Compound & Symmetry & System & Method & Remark & Result \\
\hline
rhombohedral ordered Sn0.1Si0.4Ge0.5 & R3m & (0001) biaxial strain, ε = -2.25% & DFT (PBEsol) & - & out-of-plane strain ε⊥ for the (0001) orientation 1.159 % \\
monoclinic GeC3O8 & C2 & under uniaxial strain of +3% in the [100] direction & DFT (PBEsol) & - & direction-averaged hole mass mh (harmonic mean) 1.986 mₑ; strain energy 2.848 meV per atom; uniaxial stress (tension positive) 3.822 GPa \\
rhombohedral Ru2PtPdSi8 & R3m & P = 6 GPa & DFT (PBE) & doubtful: the average over energy may be far from the value at the Fermi level itself, and can even change the other way & mean density of states in a window of roughly ±0.4 eV centred on EF 0.335 states/eV per atom \\
tetragonal PbSnO2S & I4mm & - & DFT (r2SCAN) & - & mean density of states in a window of roughly ±0.2 eV centred on EF 0.302 states/eV per atom \\
hexagonal ordered W0.5Mo0.5Se2 & P-6m2 & (0001) biaxial strain, ε = +4.5% & PET-OMat-S+D3(BJ) (machine-learned potential) & without LO-TO splitting & highest optical phonon frequency at Γ 330 cm-1 \\
orthorhombic W2MoSi6 & C222 & uniaxial [001] strain of -1.5%, laterally clamped & MACE-MPA-0 (machine-learned potential) & without LO-TO splitting & highest optical phonon frequency at Γ 458 cm-1 \\
triclinic V4Mn2Ni3O18 & P-1 & - & PBE+U & - & largest local spin magnetic moment μ_spin 3.140 Bohr magnetons \\
monoclinic ordered Ga0.25Al0.75N & Cm & (001) biaxial strain, ε = -0.5% & DFT (PBEsol) & - & electron effective mass m* 0.27 mₑ \\